Computed values

We ran DFT-r2SCAN on the (114) face of Sc$_{3}$MgIn$_{4}$ (I4/mmm, No. 139) (outermost layer Sc$_{3}$MgIn$_{4}$, subsurface Sc$_{3}$MgIn$_{4}$) and found that its In surface-atom displacement along the outward normal, referenced to the slab center is 0.10 angstrom and its Mg surface-atom displacement along the outward normal, referenced to the slab center is 0.14 angstrom. We ran DFT-r2SCAN on the (10-1) face of Y$_{5}$ZrN$_{6}$ (C2/m, No. 12) (outermost layer N, subsurface Y$_{5}$ZrN$_{4}$) and found that its N surface-atom displacement along the outward normal, referenced to the slab center is -0.12 angstrom. When the (121) face of Li$_{4}$Ba$_{3}$Bi$_{4}$ (Immm, No. 71) (outermost layer Li, subsurface Bi) is calculated with r2SCAN+rVV10, the Li surface-atom displacement along the outward normal, referenced to the slab center is -0.16 angstrom. We ran DFT-r2SCAN on the (100) face of Sr$_{7}$GeN$_{6}$ (Pbcn, No. 60) (outermost layer Sr, subsurface Sr and N) and found that its Sr surface-atom displacement along the outward normal, referenced to the slab center is -0.10 angstrom. We ran DFT-r2SCAN on the (112) face of scheelite-type calcium molybdate (I4$_{1}$/a, No. 88) (outermost layer O, subsurface O) and found that its O surface-atom displacement along the outward normal, referenced to the slab center is -0.04 angstrom. We ran DFT-r2SCAN on the (100) surface of CuAgZn2 (P4/mmm) (ending in half a plane of Zn over CuAg) and found that its Zn surface-atom displacement along the outward normal, referenced to the slab center is -0.26 angstrom. When the (001) face of FeCo$_{3}$Ga$_{2}$ (P4/mmm, No. 123) (outermost layer a half layer of Co, subsurface Ga, Co and Fe) is calculated with DFT-r2SCAN, the Co surface-atom displacement along the outward normal, referenced to the slab center is -0.22 angstrom. When the (001) surface of Cu2InAlTe4 (I-42m) (ending in half a plane of Cu over 2 Te) is calculated with r2SCAN+rVV10, the Cu surface-atom displacement along the outward normal, referenced to the slab center is -1.34 angstrom.